Calculations on In2Ga4As5Sb (space group P3m1) with r²SCAN yield a lattice constant a of 4.162 Å, a lattice constant c of 20.55 Å, a density of 5.414 g/cm³, a mean distance to the nearest neighbour of 2.522 Å, a shortest distance from In to its first shell of neighbours of 2.597 Å and a longest distance from In to its first shell of neighbours of 2.719 Å.
Calculations on LiAlSn2O6 (space group R3) (-1.2% biaxial strain in the (0001) plane) with PBEsol (remark: doubtful) yield a hole mass (harmonic mean over directions) of 1.711 m_e.